Simulation summary

compound & symmetry & method & remark & magnetization M [μ_B/atom] \\
\hline
SrHfS3 & Pnma & r²SCAN+rVV10 & - & 0.00 \\
tetragonal NaTe3 & P4/nmm & r²SCAN+rVV10 & - & 0.00 \\
tetragonal BaNb2O6Ti2 & P4/mmm & r²SCAN+rVV10 & - & 0.00 \\
tetragonal Al2PdTc2 & I4/mmm & DFT (PBE) & - & 0.00 \\
K3V3O6(AsO4)2 & P31m & DFT (r2SCAN) & - & 0.00 \\
tetragonal LiMgN & P4/nmm & rev-vdW-DF2 & - & 0.00 \\
zinc-blende PSi & - & DFT (r2SCAN) & - & 0.00 \\
2H-GaSb & - & HSE06+D3 & - & 0.00 \\
trigonal Cu6HfSi6Y5 & P-31m & DFT (r2SCAN) & - & 0.00 \\
monoclinic Br7Cs6S3 & P2 & r²SCAN+rVV10 & - & 0.00 \\
tetragonal BaCaO6Ti2 & I4mm & DFT (r2SCAN) & - & 0.00 \\
LiBF4 & Cmcm & r²SCAN+rVV10 & - & 0.00 \\
Cu2Ga2Se3S & Fmm2 & hybrid DFT (HSE06) & - & 0.00 \\
SrTeO3 & R3c & DFT (r2SCAN) & - & 0.00 \\
rhombohedral F3RbSn & R3m & DFT (r2SCAN) & - & 0.00 \\
ZnSiTe3 & C2221 & r²SCAN+rVV10 & - & 0.00 \\
WSe2 & P-6m2 & r²SCAN+D4 & - & 0.00 \\
monoclinic LiNbO5Te & P2_1 & DFT (r2SCAN) & - & 0.00 \\
hexagonal Cl6SnSr2 & P-62m & r²SCAN+rVV10 & - & 0.00 \\
rhombohedral CdSe2Zn & R3m & r²SCAN+rVV10 & - & 0.00 \\
polar Dion–Jacobson phase CsNb2NdO7 & - & DFT (r2SCAN) & 4f moments left out & 0.00 \\
orthorhombic Br2CsGaS & Pna2_1 & DFT (PBEsol) & - & 0.00 \\
ScNi4B & P6/mmm & DFT (r2SCAN) & - & 0.00 \\
CuBe & Pm-3m & DFT (PBE) & - & 0.00 \\
hexagonal HgPdRa & P6_3/mmc & DFT (r2SCAN) & - & 0.00 \\
tetragonal AgPd & P4/nmm & DFT (PBEsol) & - & 0.00 \\
rhombohedral Ba3ClKS3 & R3m & vdW-DF-cx & - & 0.00 \\
hexagonal GaInO7Zn4 & P6_3/mmc & r²SCAN+rVV10 & - & 0.00 \\
LuYAg2 & Fm-3m & DFT (r2SCAN) & - & 0.00 \\
TlY2GaS4 & R-3m & DFT (r2SCAN) & - & 0.00 \\
CaBe2Ge2-type As2Ni2Pr & - & DFT (r2SCAN) & 4f moments left out & 0.00 \\
monoclinic F2Rb2S2Zr & C2/m & r²SCAN+rVV10 & - & 0.00 \\